DFT results

crystal  symmetry  method  result  experiment
monoclinic Ag3ClF5  C2/m, No. 12  r2SCAN  magnetisation 0.00 T; spin polarisation at Fermi level -75 %  -
trigonal CsCuI8Mn2  P-3, No. 147  r2SCAN+U+rVV10  magnetisation 0.21 T; spin polarisation at Fermi level 100 %  -
orthorhombic AgLa3Si2  Pnma, No. 62  r2SCAN  magnetisation 0.13 T; spin polarisation at Fermi level 56 %  -
rhombohedral Ac3BrN3  R-3, No. 148  r2SCAN+rVV10  magnetisation 0.010 T; spin polarisation at Fermi level -6 %  -
monoclinic FeNi3O16P4  Pm, No. 6  r2SCAN+U  magnetisation 0.36 T; spin polarisation at Fermi level 99 %  -
orthorhombic Sc3Zr  Imm2, No. 44  r2SCAN  magnetisation 0.12 T; spin polarisation at Fermi level 6 %  -
B2 FeRh  Pm-3m  r2SCAN  magnetisation 1.91 T; spin polarisation at Fermi level -83 %  saturation moment per atom = 1.85 μB (CsCl-type, polycrystal, 52.0 at.% Rh; high-temperature ferromagnetic phase, extrapolated to 0 K, magnetization)
Co4Ir3  P-1  r2SCAN  magnetisation 1.39 T; spin polarisation at Fermi level -40 %  -
monoclinic CrF6Li2Tl  C2/c, No. 15  r2SCAN+U  magnetisation 0.27 T  -
monoclinic Ni2O15V8  C2/c, No. 15  r2SCAN+U  magnetisation 0.47 T; spin polarisation at Fermi level 100 %  -
monoclinic NiPd2Pt3  C2/c, No. 15  r2SCAN  magnetisation 0.37 T; spin polarisation at Fermi level -37 %  -
tetragonal CoFe4V  P4/mmm, No. 123  r2SCAN  magnetisation 1.71 T; spin polarisation at Fermi level -22 %  -
monoclinic Eu2O6SrU  P21/c, No. 14  r2SCAN  magnetisation 1.03 T; spin polarisation at Fermi level 100 %  -
monoclinic Br8NpRbSn2  P2/m, No. 10  r2SCAN+U  magnetisation 0.10 T  -
Ni2RuIrAl4  R-3m  r2SCAN  magnetisation 0.085 T; spin polarisation at Fermi level -6 %  -
orthorhombic Cr2IrRu5  Amm2, No. 38  r2SCAN  magnetisation 0.18 T; spin polarisation at Fermi level 10 %  -